When the reaction O-H* + Ta(NMe2)5 → O-Ta(NMe2)4* + HNMe2 (Ta(NMe2)5 = pentakis(dimethylamido)tantalum) on methylated a-SiO₂ (SiOCH model) with 2.8 Si-CH₃ and 1.4 OH per nm² (surface cell area 1.45 nm²) is calculated with r2SCAN+rVV10 (remark: this method missed its lab check on barriers; one patch of a glass that a learned potential made; the slab may have a lower form), the reaction barrier from the adsorbed state is 0.08 eV and the ΔE‡ relative to the separated reactants is -0.88 eV.

When the reaction Cl* + H* → HCl(g) (recombinative desorption) at two neighbouring top atoms (Si-Cl and Si-H) on H-covered Si(111) surface, apart from the reacting sites (1.15 nm² supercell) is calculated with r2SCAN+rVV10 (remark: this method missed its lab check on barriers; the saddle may be that of another motion), the E_a is 3.16 eV, the reverse activation energy from the adsorbed products is 0.03 eV and the overall reaction barrier, maximum energy rise from any state to a subsequent state, including product desorption is 3.20 eV.